Calculated properties

tetragonal GaKTe2 (I-42d, no. 122) was studied in PBEsol, where its enthalpy of formation equals -0.6 eV atom⁻¹.

Within SevenNet-l3i5 (machine-learned potential), monoclinic O3SnTi(010) (P2_1/m, no. 11) (d_slab = 3.7 Å) is found to have a surface energy per unit area of 0.3 J m⁻².

Within r2SCAN+D3(BJ)-ATM, monoclinic HfN6Y5(010) (C2/m, no. 12) (d_slab = 10.1 Å) is found to have a WF of 2.8 eV.

Within r2SCAN+rVV10, monoclinic S2SbTe3Y6(010) (C2/m, no. 12) (d_slab = 18.5 Å) is found to have a theoretical band gap of 0.0 eV.

Within LDA, the Ta_Zr defect in orthorhombic Al5CuZr2 (Pbam, no. 55) (1 out of 8) (remark: doubtful: it includes the strain energy of another functional's geometry) is found to have a ΔE_sub of 1.1 eV.

Within r2SCAN, tetragonal CoCuPt2(110) (P4/mmm, no. 123) (d_slab = 3.8 Å) is found to have a surface energy per unit area of 2.1 J m⁻².

hexagonal GaNNb2(10-10) (P6_3/mmc, no. 194) (d_slab = 10.8 Å) was studied in HSE06, where its WF equals 4.1 eV.

Within WC, tetragonal Al3RhRu2(110) (P4/mmm, no. 123) (d_slab = 4.2 Å) (remark: doubtful: it includes the strain energy of another functional's geometry) is found to have a surface energy per unit area of 2.7 J m⁻².

The Pt_In defect in D019 InNi3 (1 out of 6) was studied in r2SCAN (remark: doubtful), where its total magnetic moment per cell equals 6.62 Bohr magnetons.

A neutral Te interstitial in AgMnInTe3 (P1) (36-atom cell) was studied in r2SCAN, where its maximum host-atom displacement equals 1.098 Å.

Within PET-OMAD-S (machine-learned potential), monoclinic ordered Ga2Se1.5Te1.5 (Cm, no. 8) is found to have a lowest optical phonon frequency at Γ (imaginary shown as negative) of 39.10 1/cm.

hexagonal PtV3Zr2(10-10) (P6_3/mmc, no. 194) (d_slab = 13.2 Å) was studied in PBEsol, where its WF equals 3.7 eV.

Within r2SCAN+D3(BJ)-ATM, a neutral Au-on-Cs antisite in Cs2AuBi (Cmcm) (32-atom cell, from the pure elements) is found to have a defect formation enthalpy ΔHf of 1.3 eV.

triclinic Cd5HgTe6 (P1, no. 1) was studied in HSE06, where its theoretical largest spacing between adjacent energy levels near the Fermi level equals 1.138 eV and its theoretical energy separation between the highest filled and lowest empty states equals 1.138 eV.

Within r2SCAN, hexagonal Cu4Ge2Mn3(10-10) (P-62m, no. 189) (d_slab = 17.9 Å) is found to have an average nearest-neighbour interatomic distance of 2.499 Å, a film thickness t from the outermost nuclear positions of 16.43 Å and a minimum nearest-neighbour distance of 2.453 Å.

Within r2SCAN+rVV10, a neutral Pt vacancy in a sheet of MnPt3O8 (36-atom cell) (remark: not the ground state) is found to have an ionization potential of 7.6 eV.

Within LDA, the Sn_I defect (site 2 of 2) in a sheet of I4InLiO12 (1 out of 8) (remark: doubtful) is found to have an electron affinity χ of 6.9 eV.

Within PBEsol, cubic CoIr3Mo12 (Fm-3, no. 202) is found to have an enthalpy of formation of -0.1 eV atom⁻¹.

tetragonal Ag4SbSn(110) (P4/mmm, no. 123) (d_slab = 10.5 Å) was studied in vdW-DF3-opt1 (remark: doubtful: it includes the strain energy of another functional's geometry), where its surface energy per unit area equals 0.6 J m⁻².

Within rev-vdW-DF2, the Si_i⁰ defect in tetragonal CuPt3Sc2Si4 (P-4m2, no. 115) (40 atoms per supercell, pure elements as reference) (remark: doubtful: it includes the strain energy of another functional's geometry) is found to have a defect formation enthalpy ΔHf of 2.3 eV.

Within MACE-MPA-0 (machine-learned potential), rhombohedral C2CuNZr4(11-20) (R-3m, no. 166) (d_slab = 4.9 Å) is found to have a surface energy per unit area of 2.3 J m⁻².

Hf3Zr2WSi6C12 (P31m) was studied in PET-OMat-S (machine-learned potential), where its aggregate shear-wave velocity VS equals 3.081 km s⁻¹ and its ΘD (elastic) equals 437.3 K.

Within HISS, tetragonal AgAl2Cu4(100) (I4/mmm, no. 139) (d_slab = 4.5 Å) is found to have a WF of 4.2 eV.

Within MEAM (force field), tetragonal Mn3Ni(100) (I4/mmm, no. 139) (d_slab = 7.0 Å) is found to have a surface energy per unit area of 1.7 J m⁻².

tetragonal AsCuOTh(100) (P4/nmm, no. 129) (d_slab = 3.9 Å) was studied in HSE06, where its theoretical direct band gap equals 0.425 eV.

Au4Cu2Zn3 (C2/m) was studied in PET-OMAD-S (machine-learned potential), where its bulk modulus B equals 140 GPa.

hexagonal MnSn2Y6(10-10) (P-62m, no. 189) (d_slab = 14.0 Å) was studied in HISS, where its theoretical band gap equals 0.0 eV.

Within WC, monoclinic AsSc4Se2Te2 (C2/m, no. 12) (remark: doubtful: it includes the strain energy of another functional's geometry) is found to have an energy of mixing ΔE_mix (reference states: Sc4AsSe4 and Sc4AsTe4, both in space group I4/m) of 20.97 meV per atom.

The H_i⁰ defect in tetragonal BaIn6Zn (P4/mmm, no. 123) (32-atom host supercell) was studied in r2SCAN, where its density of states N(E) averaged over approximately EF ± 0.4 eV equals 0.276 states/eV per atom.

The Vac_P⁰ defect (next to 3 Al and 1 In) in triclinic Al3As5In4P2 (P1, no. 1) (28-atom host supercell) was studied in r2SCAN, where its avg. 1NN radial relaxation around the defect (+ outward, − inward) equals -0.108 Å and its maximum host-atom displacement equals 0.877 Å.

Within LDA, Sc2InN (Cmcm) is found to have a density of states N(E) averaged over approximately EF ± 0.4 eV of 0.546 states/eV per atom.

A nanosheet of monoclinic Hf2S3TaTe3 (Cm, no. 8) (thickness 1 layer) was studied in HSE06+D3(BJ) (remark: doubtful), where its WF equals 4.7 eV.